Formula  Space group  System  measured  Theory  Remark  Result
V2GaC  R-3m  -  -  LAK  -  theoretical electronic band gap 0.0 eV
Y3TiRu4  P4/mmm  -  -  r²SCAN  -  room-temperature resistivity 9 μΩ cm
GeSi2  Imma  uniaxial [010] strain of +0.5%  -  GGA-PBEsol  -  theoretical lowest direct bandgap 0.836 eV
Ti6IrBi  Pm-3  +0.5% biaxial strain parallel to (001)  -  HSE  -  electronic density of states near the Fermi level (within about 0.2 eV) 0.434 states/eV per atom; strain energy E_s 0.733 meV per atom; average in-plane stress (tensile positive) 1.420 GPa
Au2Mn  C2/m  -  Au2Mn (tetragonal, I4/mmm): saturation moment per atom 1.13 μB (in a saturating field, field-induced ferromagnetic state, fields up to 300 kOe, pulsed-field magnetization)  BEEF-vdW  -  net spin moment 1.4 μB/atom
GaAl4N5  I-4  -  -  r2SCAN+SOC  doubtful: it includes the strain energy of another functional's geometry  enthalpy of formation -1.4 eV per atom
Hf2V3NbN6  P-6m2  -  -  r²SCAN  -  electronic density of states near the Fermi level (within about 0.4 eV) 0.402 states/eV per atom
L12 CrPt3  -  +0.75% biaxial strain parallel to (110)  -  GGA-PBEsol  without LO-TO splitting  top zone-centre optical mode 206 cm⁻¹